SeF₆ (Im3̄m, cubic), at 6 GPa by r²SCAN -> me* 0.77 mₑ
PbSnLi₈O₈ (Amm2, orthorhombic), on the lattice of Li8SnGeO8 by mBJ -> me* 0.82 mₑ
ScAgF₄ (P4/mmm, tetragonal) by vdW-DF-C09 -> me* 0.60 mₑ
EuFCl (P4/nmm, tetragonal) by GGA-PBEsol -> me* 0.98 mₑ